Simulation summary

At the DFT-HSE06 level, a ruthenium atom occupying an aluminum lattice site in wurtzite aluminum nitride (space group P63mc, no. 186) (substitution level 1/36) (remark: doubtful: it includes the strain energy of another functional's geometry) shows a substitution energy of 6.74 eV. According to DFT-HSE06, Cd1 Hg2 Se4 Sn1 (space group Pmn21, no. 31) has a formation energy from the elements of -0.36 eV/atom. According to DFT-PBEsol, a neutral phosphorus vacancy (site 2 of 6) in In7 P6 Sb1 (space group R3m, no. 160) (42-atom simulation cell) (remark: doubtful) has a cell spin magnetic moment of 0.064 μB and a maximum local spin moment of 0.007 μB. At the vdW-DF2 level, a neutral nickel vacancy (site 3 of 4) in Ni9 Ti1 Zn2 (space group P4/mmm, no. 123) (48-atom supercell, referenced to the pure elements) (remark: doubtful: it includes the strain energy of another functional's geometry) shows a defect formation enthalpy ΔHf of 0.39 eV. At the DFT-r2SCAN level, Co substituting for Zr in rock-salt ZrC (space group Fm-3m) (1 in 16) shows a N(E) within ~0.4 eV of EF of 0.245 states/eV per atom. At the PET-OMat-S (machine-learned potential) level, a neutral arsenic vacancy in ordered GaP0.5As0.5 (space group P21/m, no. 11) (32-atom supercell, referenced to the pure elements) shows a defect formation enthalpy ΔHf of 2.20 eV. According to DFT-r2SCAN, a neutral tin-on-antimony antisite defect in Au1 Sb1 Sn1 (space group P3m1, no. 156) (27-atom simulation cell) has an average outward displacement of the defect's nearest neighbors of 0.034 Å and a max. displacement of host atoms of 0.045 Å. At the DFT-HSE06 level, a neutral zinc-on-rhodium antisite defect in La2 Rh3 Zn1 (space group R-3m, no. 166) (24-atom supercell, referenced to the pure elements) (remark: doubtful: it includes the strain energy of another functional's geometry) shows a defect formation enthalpy ΔHf of 0.89 eV. According to DFT-PBEsol, ordered InAl0.5Ga2.5BP5 (space group Cm, no. 8) (remark: doubtful: the gap is so narrow that the bands may be crossed or inverted) has a calculated band gap of 0.14 eV. According to DFT-PBEsol, Br1 Cl3 Co1 Cu1 (space group P1, no. 1) has a bulk elastic modulus of 7 GPa. According to PET-OMat-S+D3(BJ) (machine-learned potential), a tantalum atom occupying a cerium lattice site in a sheet of Ce1 H2 O6 P2 (substitution level 1/4) has a substitution energy of 1.23 eV. At the SOGGA11 level, a cadmium atom occupying an antimony lattice site (next to 2 Se and 4 Te) in Ge2 Sb2 Se1 Te4 (space group Cm, no. 8) (substitution level 1/8) shows a calculated energy gap between occupied and unoccupied states of 0.000 eV.